Computed values

We ran TASK on r2SCAN geometries on R3m InGaZnO$_4$ with 25% of the Ga atoms replaced by Pb (3.1×10²¹ cm⁻³) (crystal with Ga and Zn in separate layers, periodic array of neutral dopants, at the undoped r2SCAN lattice, no spin-orbit coupling) (remark: not checked against measurements; its carriers are neither clearly free nor bound) and found that its theoretical mean energy of the minority-spin Pb s level in the gap (above the valence band edge) is 2.56 eV, its theoretical bottom of the minority-spin Pb s level in the gap (above the valence band edge) is 1.84 eV, its theoretical top of the minority-spin Pb s level in the gap (above the valence band edge) is 2.85 eV, its filling of the minority-spin Pb s level in the gap is 10 % and its share on Pb of the minority-spin Pb s level in the gap is 36 %.